Simulation summary

crystal, symmetry, case, functional, D(E) averaged from about 0.2 eV below to about 0.2 eV above E_F [states/eV per atom]
Ga2Pt4Sr(001) slab, P4_2/mnm, film 4.0 angstroms in thickness, HSE06, 0.418
Pd2SnP, Pnma, "(100) surface, 13.8 Å film", HSE06, 0.308
Cu5Ag(010) slab, Amm2, film 6.6 angstroms in thickness, r2SCAN, 0.267
MoGeSi(101) slab, P4/nmm, film 12.4 angstroms in thickness, vdW-DF3-opt2, 0.391